First-principles data

- silicon dangling bond with three oxygen back bonds near the interface between SiO2 and Si(001) (model 3), 3.6 Å into the amorphous SiO2 from interface 2: HSE06 hybrid DFT (remark: one site in one model; one charge is only metastable; this method missed its lab check) energy level above the valence band of silicon for a vertical change of charge state from -1 to 0 0.52 eV, relaxation energy after the vertical transition from charge -1 to 0 1.34 eV, ΔQ = (Σ m_i ΔR_i²)^½ between charge states 0 and -1 2.0 amu^½ Å
- Si_2O≡Si• center near the interface in model 2 of HfO2/SiO2 on Si(001), 0.6 Å into the Si from interface 4, the lower (001) face of Si against SiO2: HSE06 hybrid DFT (remark: one site in one model; this method failed its lab check) energy level above the valence band of silicon for a vertical change of charge state from +1 to 0 0.67 eV, relaxation energy after the vertical transition from charge +1 to 0 0.48 eV, ΔQ = (Σ m_i ΔR_i²)^½ between charge states +1 and 0 3.1 amu^½ Å